Computed values

Crystal, Space group, Method, Remark, Decomposition energy ΔEd (compound minus competing phases) [meV per atom]
NaBaHg6 intermetallic, P-6m2, r2SCAN, with spin-orbit coupling, 47
rhenium germanide Re3Ge7, Cmcm, r2SCAN, with spin-orbit coupling, 58